Compound, Case, Theory, Remark, "Nearest-neighbour Mo–As distance, charge state +4 [angstrom]", "Nearest-neighbour Mo–As distance, charge state +1 [angstrom]", "Nearest-neighbour Mo–As distance, charge state 0 [angstrom]"
α-As2Te3, Mo_i, HSE06 hybrid DFT, this charge state isn't settled, 2.60, 2.56, 2.57